Compound	Space group	Case	Functional	Work function [eV]
LaSnO	P4/nmm	(100) surface, 4.0 Å film	DFT (PBEsol)	3.32